Simulation summary

We ran MACE-MPA-0 (machine-learned potential) on Nb<sub>2</sub>Co<sub>2</sub>GeTi (space group No. 26) and found that its incompressibility is 182 GPa.
When the manganese iron hafnium germanide MnFeHfGe<sub>2</sub> (space group No. 119) is calculated with PET-OMat-S (machine-learned potential), the incompressibility is 142 GPa.